Calculated properties

With r2SCAN meta-GGA, we obtain for Hf2Mn3Si (C2/m) a ⟨V_Bader⟩(Hf) of 14.7 Å3, a ⟨V_Bader⟩(Mn) of 14.5 Å3 and a ⟨V_Bader⟩(Si) of 17.5 Å3.
Calculations on Pr6Si4S17 (P-1) with r2SCAN meta-GGA yield a ⟨V_Bader⟩(Pr) of 20.1 Å3, a ⟨V_Bader⟩(Si) of 5.4 Å3 and a ⟨V_Bader⟩(S) of 29.4 Å3.
Calculations on CaIrTeO6 (P-31c) with r2SCAN meta-GGA yield a per-atom electron population of the occupied Ir(5d) states of 6.6, an iridium 5d band centre (filled states only, valence band top at zero) of -3.37 eV, a per-atom electron population of the occupied Te(5s) states of 0.8, a tellurium 5s band centre (filled states only, valence band top at zero) of -10.51 eV, a per-atom electron population of the occupied Te(5p) states of 1.3 and a tellurium 5p band centre (filled states only, valence band top at zero) of -6.85 eV.
Calculations on CsLiTiO3 (Cmcm) with r2SCAN meta-GGA yield a Ti–O nearest-neighbor distance of 1.74 Å, a Li–O nearest-neighbor distance of 2.01 Å and a Cs–O nearest-neighbor distance of 2.93 Å.
Calculations on Ba(OH)2 (P21/c) with r2SCAN meta-GGA yield a B/G of 2.19, a longitudinal elastic wave velocity (vl) of 4.09 km/s, a vt of 2.18 km/s, an average speed of sound of 2.44 km/s, a Debye characteristic temperature of 313 K and a minimum phonon thermal conductivity of 0.88 W/m·K.
In experiments on Na3Bi (P63/mmc), the formation enthalpy is -191 kJ/mol. In experiments on Na3Bi (hexagonal, P63/mmc), the density is 3.7 g/cm³ (calculated density). With r2SCAN+rVV10, we obtain for Na3Bi (trisodium bismuthide) (Fm-3m) a hull distance of 10 meV atom⁻¹, an E_coh of 1.97 eV per atom, a calculated density of 4.27 g/cc and a formation energy per atom including spin-orbit coupling of -0.472 eV per atom.
With r2SCAN meta-GGA, we obtain for NiIrCu2 (C2/m) an intensity reflection coefficient at 450 nm of 61 %, an intensity reflection coefficient at 550 nm of 65 %, an intensity reflection coefficient at 633 nm of 66 % and an intensity reflection coefficient at 650 nm of 67 %.
With r2SCAN shifted to the HSE06 gap, we obtain for NaTlP2O7 (P-1) an optical absorption edge at 1 μm⁻¹ (direct transitions only) of 4.19 eV, a calculated absorption onset energy minus bandgap of 0.64 eV, an optical absorption edge at 10 μm⁻¹ (direct transitions only) of 4.90 eV, a direct absorption coefficient at 589 nm of 0.00 per μm and a maximum theoretical PV efficiency for a 0.5-micrometer-thick absorber (direct absorption only) of 0.0 %.
With r2SCAN shifted to the HSE06 gap, we obtain for MgAs2O4 (P42/mbc) an optical absorption edge at 1 μm⁻¹ (direct transitions only) of 4.40 eV, a calculated absorption onset energy minus bandgap of 0.24 eV, an optical absorption edge at 10 μm⁻¹ (direct transitions only) of 4.81 eV, a direct absorption coefficient at 589 nm of 0.00 per μm and a maximum theoretical PV efficiency for a 0.5-micrometer-thick absorber (direct absorption only) of 0.0 %.
Calculations on Y7Co2S2 (Imm2) with r2SCAN meta-GGA yield a per-atom electron population of the occupied Y(4d) states of 2.1, a normalized first moment of the occupied Y 4d projected density of states about EF of -1.70 eV, a per-atom electron population of the occupied Co(3d) states of 7.8, a normalized first moment of the occupied Co 3d projected density of states about EF of -1.90 eV, a per-atom electron population of the occupied S(3p) states of 4.7 and a normalized first moment of the occupied S 3p projected density of states about EF of -4.85 eV.
With r2SCAN+rVV10, we obtain for BaCaIn2Cl6 (R3) a hull distance of 85 meV atom⁻¹, an E_coh of 3.83 eV per atom and a calculated density of 3.35 g/cc.
With r2SCAN meta-GGA, we obtain for HfIr6Ga5 (Immm) a per-atom electron population of the occupied Hf(5d) states of 3.0, a normalized first moment of the occupied Hf 5d projected density of states about EF of -4.06 eV, a per-atom electron population of the occupied Ir(5d) states of 8.1, a normalized first moment of the occupied Ir 5d projected density of states about EF of -3.24 eV, a per-atom electron population of the occupied Ga(4s) states of 1.0 and a normalized first moment of the occupied Ga 4s projected density of states about EF of -8.30 eV.